Simulation summary

When the formation of the MoOCl⁺/H⁻ ion pair in electron collisions with free Mo(O)HCl molecules is calculated with PBE0-D3(BJ)//ωB97X-D3(BJ) (remark: not checked against measurements), the thermochemical threshold energy at 0 K is 10.55 eV. When the gas-phase dissociative electron attachment e⁻ + tBu-dad → (CH3)2CNCHCHNC(CH3)3⁻ + CH3 (parent molecule: 1,4-di-tert-butyl-1,4-diazabutadiene) is calculated with B2GP-PLYP-D3(BJ)//ωB97X-D3(BJ) (remark: not checked against measurements), the thermochemical threshold energy at 0 K is 1.55 eV. We ran r²SCAN-D4//ωB97X-D3(BJ) on the dissociative attachment process e + CH₂CHO → O⁻ + C₂H₃ in the gas phase (parent molecule: vinoxy radical) (remark: not checked against measurements) and found that its thermochemical threshold energy at 0 K is 4.06 eV. When ion-pair production in the gas phase (e + MoF₂(NH₂) → MoF₂⁺ + NH₂⁻ + e) is calculated with ωB97M-V//ωB97X-D3(BJ) (remark: not checked against measurements), the thermochemical threshold energy at 0 K is 11.75 eV. When the gas-phase dissociative electron attachment e⁻ + Cu(OEt) → Cu⁻ + OEt is calculated with PBE0-D3(BJ)//ωB97X-D3(BJ) (remark: not checked against measurements; a structure keeps a stray imaginary mode), the thermochemical threshold energy at 0 K is 1.17 eV. When the gas-phase dissociative ionization e⁻ + LaH(vinyl)2 → LaH(vinyl) + C2H3⁺ + 2 e⁻ is calculated with B2GP-PLYP-D3(BJ)//ωB97X-D3(BJ) (remark: not checked against measurements), the thermochemical threshold energy at 0 K is 11.97 eV. We ran r²SCAN-D4//ωB97X-D3(BJ) on the fragmentation of an isolated Lu(OH)₃ molecule into Lu(OH)₂⁻ and OH upon electron attachment (remark: not checked against measurements) and found that its thermochemical threshold energy at 0 K is 4.29 eV. We ran CCSD(T)//ωB97X-D3(BJ) on the gas-phase ion-pair formation e⁻ + SnH2(PMe3) → SnH2⁻ + PMe3⁺ + e⁻ (remark: not checked against measurements) and found that its thermochemical threshold energy at 0 K is 7.83 eV.